Computed values

Calculations on an adlayer of atomic O on Al/Ru-terminated RuAl(110) (1.01 nm² cell) with r2SCAN+rVV10//rev-vdW-DF2 (remark: not checked against measurements; the slab's lower magnetic state isn't used) yield a mean formation energy per adsorbate (1.0 per nm², against O2(g)) of -3.35 eV, a mean formation energy per adsorbate (3.9 per nm², against O2(g)) of -3.29 eV, a mean formation energy per adsorbate (5.9 per nm², against O2(g)) of -3.32 eV and a mean formation energy per adsorbate (7.9 per nm², against O2(g)) of -3.27 eV.
With RPBE//rev-vdW-DF2, we obtain for atomic aluminum adsorbed as a layer on Rh(100) (1.16 nm² cell) (remark: not checked against measurements) a mean formation energy per adsorbate (12.0 per nm², against Al(s)) of -1.28 eV and a mean formation energy per adsorbate (13.8 per nm², against Al(s)) of -1.18 eV.
Calculations on a layer of adsorbed CH₃O on aluminum-terminated NiAl (100) (1.0 nm² cell) with RPBE//rev-vdW-DF2 (remark: not checked against measurements) yield a mean formation energy per adsorbate (10.0 per nm², against CH4(g), H2O(g) and H2(g)) of 0.54 eV, a mean formation energy per adsorbate (11.0 per nm², against CH4(g), H2O(g) and H2(g)) of 0.79 eV and a mean formation energy per adsorbate (12.1 per nm², against CH4(g), H2O(g) and H2(g)) of 1.02 eV.
With r2SCAN+rVV10//rev-vdW-DF2, we obtain for an adlayer of NH2 on Al-terminated Ni2Al3(10-11) (1.21 nm² cell) (remark: not checked against measurements; the surface itself rearranges; at best metastable in rev-vdW-DF2) a mean formation energy per adsorbate (14.9 per nm², against NH3(g) and H2(g)) of -0.38 eV.
Calculations on an adlayer of Cp on Al/Cu-terminated η2-CuAl(001) (axes b < c < a) (1.48 nm² cell) with r2SCAN+rVV10//rev-vdW-DF2 (remark: not checked against measurements) yield a mean formation energy per adsorbate (0.7 per nm², against CH4(g) and H2(g)) of 5.50 eV, a mean formation energy per adsorbate (1.4 per nm², against CH4(g) and H2(g)) of 5.60 eV, a mean formation energy per adsorbate (2.0 per nm², against CH4(g) and H2(g)) of 5.62 eV, a mean formation energy per adsorbate (2.7 per nm², against CH4(g) and H2(g)) of 5.66 eV, a mean formation energy per adsorbate (3.4 per nm², against CH4(g) and H2(g)) of 5.90 eV and a mean formation energy per adsorbate (4.1 per nm², against CH4(g) and H2(g)) of 6.04 eV.